DFT results

* WCr11Si24 (space group F222): r²SCAN modulus of rigidity 174 GPa, modulus of elasticity 412 GPa
* BaPtSi3 (space group No. 107): r²SCAN modulus of rigidity 59 GPa, modulus of elasticity 146 GPa
* Pd16S7 (space group I-43m): r²SCAN modulus of rigidity 35 GPa, modulus of elasticity 97 GPa
* NdAuIn (space group No. 189): GGA-PBEsol modulus of rigidity 29 GPa, modulus of elasticity 79 GPa